When LiHg2BSe4 [I-4] (+1.5% biaxial strain in the (001) plane) is calculated with PBE0, the calculated smallest direct gap is 2.180 eV, the energy relative to the unstrained cell is 2.271 meV/atom and the mean in-plane stress, positive in tension is 1.039 GPa.
We ran optB88-vdW on Lu2InGaN4 [Amm2] and found that its mean electron effective mass is 0.22 electron masses.
When Sc2In2S [R-3m] is calculated with PET-MAD-S 1.6 (machine-learned potential), the lowest optical phonon at the zone centre (negative if imaginary) is 46.35 cm⁻¹.
When Ca4TeSeF4 [Cmmm] is calculated with r²SCAN, the hole mass (harmonic mean over directions) is 0.609 m_e, the highest zone-centre vibration of the computed cell is 374.4 cm⁻¹ and the energy of mixing from Ca2TeF2 and Ca2SeF2 in the I4/mmm structure is 9.284 meV/atom.
We ran HSE06 on NbMo3 [Immm] (at 8 GPa) and found that its lowest optical phonon at the zone centre (negative if imaginary) is 191.2 cm⁻¹.
We ran r²SCAN on Al5BN6 [P31m] and found that its lowest optical phonon at the zone centre (negative if imaginary) is 267.5 cm⁻¹, its mean lattice thermal conductivity at 300 K is 122.7 W/(m K), its lattice thermal conductivity across the c axis at 300 K is 119.1 W/(m K), its lattice thermal conductivity along the c axis at 300 K is 129.8 W/(m K) and its mean lattice thermal conductivity at 300 K with a single isotope of each element is 123.3 W/(m K).
We ran LDA on HfCu4Ga [F-43m] and found that its volume is 13.0 Å³ per atom.
When RbNa2H2F [I4/mmm] is calculated with PBEsol, the hole mass (harmonic mean over directions) is 1.544 m_e, the shear modulus (Hill average) is 13.81 GPa, the Young's modulus (Hill average) is 34.89 GPa, the elastic constant C11 is 46.84 GPa and the elastic constant C12 is 20.63 GPa.
When ordered Y2Si0.5Ge0.5S [I-4m2] is calculated with PET-OMat-S (machine-learned potential), the bulk modulus is 73 GPa.
We ran HSE06 on ZrPtCuAl [F-43m] and found that its elastic constant C44 is 48.04 GPa, its Poisson's ratio (Hill average) is 0.397, its longitudinal speed of sound in a polycrystal is 4.651 km/s, its transverse speed of sound in a polycrystal is 1.924 km/s and its elastic Debye temperature is 257.8 K.
We ran PBEsol on NaAgCdGeSe4 [I-4] (+1% uniaxial strain along [100], other dimensions held) and found that its energy relative to the unstrained cell is 0.486 meV/atom and its uniaxial stress, positive in tension is 0.573 GPa.
When MgTiIrRh [F-43m] is calculated with r²SCAN, the lattice constant a is 6.149 Å, the density is 10.49 g/cm³ and the mean distance to the nearest neighbour is 2.662 Å.
We ran PET-OMat-S+D3(BJ) (machine-learned potential) on CdIn2GeSb2As2 [Fmm2] and found that its bulk modulus is 49 GPa.
We ran LDA (VWN) on ScIrFeGa [F-43m] and found that its density of states within about 0.2 eV of the Fermi level is 1.171 states/eV per atom, its mean Fermi velocity is 1.717 10⁵ m/s, its spin polarisation near the Fermi level is -83.35 % and its largest spin moment on one atom is 0.960 μB.
When NiGaP [F-43m] is calculated with LDA, the bulk modulus is 153 GPa.
When Sr2LiO2Br [R-3m] is calculated with PBEsol, the static dielectric constant is 7.5.
When Sn2Sb2Te5 [Cm] is calculated with r²SCAN, the lattice constant a is 13.97 Å, the lattice constant b is 6.238 Å, the lattice constant c is 9.897 Å, the density is 6.073 g/cm³, the mean distance to the nearest neighbour is 2.946 Å and the β of the conventional cell is 134.8 °.
We ran HSE06 on SiC (carborundum) [P3m1] and found that its calculated band gap is 2.63 eV. Measurements on SiC (6H, P63mc) find a band gap of 3.03 eV.
When MgZn2O3 [P3m1] is calculated with PET-OMAD-S (machine-learned potential), the volume is 11.8 Å³ per atom.
When AgCu3Pt2 [P3m1] is calculated with r²SCAN, the density is 13.75 g/cm³, the mean distance to the nearest neighbour is 2.604 Å, the lattice constant a is 2.719 Å, the lattice constant c is 12.99 Å and the mean distance from the Pt site to its 12 nearest neighbours is 2.717 Å.
We ran BEEF-vdW on Sn3N4 (tin(IV) nitride) [R-3m] and found that its volume is 13.8 Å³ per atom.
We ran LDA on Ra2ZnSeO6 [Fm-3m] and found that its formation energy is -1.97 eV per atom.
We ran CHGNet 0.3.0 (machine-learned potential) on Ti3Co [Immm] (+3% shear strain between [100] and [001]) (remark: without LO-TO splitting) and found that its highest zone-center phonon frequency is 216 cm⁻¹.
When K2AgF5 [P4/mmm] is calculated with HSE12s (remark: doubtful: it relaxed to a cell whose proportions differ from the given one's by over 8%), the volume is 18.8 Å³ per atom.
When ordered Hf0.5Zr0.5O2 [Pc] is calculated with HSE06 (remark: doubtful: it includes the strain energy of another functional's geometry), the energy of mixing from HfO2 and ZrO2 in the P21/c structure is 0.957 meV/atom.
We ran HSE06 on Mn2CoAl [P4mm] (remark: doubtful: it relaxed to a cell whose proportions differ from the given one's by over 8%) and found that its lowest optical phonon at the zone centre (negative if imaginary) is 139.7 cm⁻¹.
We ran PBEsol on CaCoRuGe2 [I-4m2] and found that its lowest optical phonon at the zone centre (negative if imaginary) is 133.6 cm⁻¹.
When Ba3Ti2S7 [I4/mmm] (at 2 GPa) is calculated with r²SCAN, the volume is 23.6 Å³ per atom.
When ordered Sc2Sn0.5Si0.5O2 [Cmmm] is calculated with HSE06, the formation energy is -2.50 eV per atom.
When BaTa2O6 [P-31m] is calculated with r²SCAN, the formation energy is -3.27 eV per atom.
We ran HSEsol on Si5C [P-6m2] (-3% uniaxial strain along [1-100], other dimensions held) and found that its calculated band gap is 0.00 eV.
We ran PBEsol on VNi2Zn [P4/mmm] and found that its resistivity times mean free path, ρλ (mean over directions) is 8.625 10⁻¹⁶ Ω m², its resistivity times mean free path, ρλ (in the basal plane) is 8.595 10⁻¹⁶ Ω m², its resistivity times mean free path, ρλ (along c) is 8.684 10⁻¹⁶ Ω m², its Poisson's ratio (Hill average) is 0.311, its longitudinal speed of sound in a polycrystal is 6.064 km/s and its transverse speed of sound in a polycrystal is 3.179 km/s.